With r2SCAN, we obtain for Ti7N9 in C2/m a volume of 10.4 Å³ per atom. With r2SCAN, we obtain for Cu<sub>2</sub>Se in P-3m1 a density of 6.69 g/cm³, an energy above competing phases of 53 meV/atom and a cohesive energy of 3.55 eV/atom. When Cu2Se (monoclinic) is measured, the density is 6.84 g/cm³. When Cu2Se (phase not stated) is measured, the cohesive energy is 3.34 eV per atom (heats of formation). With HSE06, we obtain for BiTlO<sub>3</sub> in R-3 a computed band gap of 1.86 eV. Calculations on La<sub>3</sub>Sr<sub>2</sub>Ge<sub>3</sub> in P6<sub>3</sub>/mcm with r²SCAN+rVV10 (remark: the magnetic order is undecided) yield a largest atomic moment of 0.08 μB, a magnetisation of 0.05 T and a size of the spin polarisation at Fermi level of 21 %. Calculations on TaZr<sub>2</sub>CN<sub>2</sub> in I4/mmm with r2SCAN yield a magnetic moment of 0.00 μB per atom. Calculations on GaBiSe<sub>3</sub> in Ama2 with an optimally tuned hybrid (PBE-based, with a spin-orbit correction) yield a computed excess of the least direct gap over the band gap, by the optimally tuned hybrid of 0.02 eV. With optB86b-vdW, we obtain for Ga<sub>6</sub>GeIO<sub>13</sub>F<sub>3</sub> in Cm a volume of 10.5 Å³ per atom. With r2SCAN, we obtain for Al<sub>13</sub>Ti<sub>2</sub>Sc<sub>5</sub> in P4/mmm a computed band gap of 0.00 eV. Calculations on Bi<sub>2</sub>Fe in I4/mcm with r2SCAN yield a volume of 23.9 Å³ per atom. With the study of a defect (r²SCAN, against HSE06's band edges), we obtain for interstitial F in akimotoite (MgSiO3) in R-3 a defect's formation energy in mid-gap, under the growth that favours it of 4.14 eV and a mid-gap cost of interstitial F from its element of 0.77 eV. Calculations on the (100) surface of Ti5Nb3SnO in C2221 with PBEsol yield a surface energy of 2.12 J/m². With r²SCAN+U, we obtain for VSiO(PO4)2 in P4/ncc an energy of a vacancy of O in a face of 2.39 eV. Calculations on the Ga<sub>6</sub>Ge<sub>2</sub>BiAs<sub>3</sub> (100) surface in Cm with r2SCAN (remark: on the GaAs side of (100), O next to Ga, H to As) yield a barrier to splitting gaseous H2O in r2SCAN of 0.37 eV, a barrier to splitting adsorbed H2O in r2SCAN of 0.96 eV, a transition-state energy for splitting H2O in r2SCAN of 0.37 eV and an energy of H2O's fragments side by side in r2SCAN of -0.46 eV. Calculations on the NiMgLa<sub>2</sub>O<sub>6</sub> (31-1) surface in C2/m (on: anion) with r²SCAN+U yield an adsorption energy of H on an anion of -2.59 eV. Calculations on the Pt<sub>5</sub>Ni<sub>2</sub>Co<sub>5</sub> (201) surface in P-1 with r2SCAN yield a surface energy of 1.86 J/m². With r²SCAN+U+rVV10, we obtain for Re<sub>2</sub>W<sub>5</sub>O<sub>22</sub> in C2 an energy above competing phases of 30 meV/atom. Calculations on Sn<sub>3</sub>Ti<sub>16</sub>TeO<sub>40</sub> in P1 with r²SCANh yield a magnetic moment of 0.00 μB per atom. Calculations on SrNb2Se4 in Pbcn with HSE06 yield a computed band gap of 1.10 eV. With r2SCAN, we obtain for Al<sub>3</sub>Zn<sub>2</sub>Cd<sub>2</sub>Cu<sub>3</sub>Te<sub>8</sub>Se<sub>2</sub> in P1 a magnetic moment of 0.00 μB per atom. With r2SCAN, we obtain for LaCr4C4 in I4/m a magnetic moment of 0.00 μB per atom. With r2SCAN, we obtain for Ga<sub>2</sub>Co<sub>5</sub>La<sub>2</sub> in R-3m a volume of 16.1 Å³ per atom. Calculations on Ba2Sr2AuBi2 in R-3m with r²SCAN+rVV10 yield a magnetic moment of 0.00 μB per atom. With r2SCAN, we obtain for RuCd<sub>2</sub>Cl<sub>6</sub> in C2/m a density of 4.08 g/cm³, an energy above competing phases of 26 meV/atom and a cohesive energy of 2.90 eV/atom. With a search for surface states (r²SCAN+rVV10), we obtain for MgIn2Te4 in I-4 (remark: may differ on a face or cut of like energy) a computed part of the gap that surface states fill of 0.50 eV, a computed reach of filled surface states into the gap of 0.50 eV and a computed reach of empty surface states into the gap of 0.00 eV.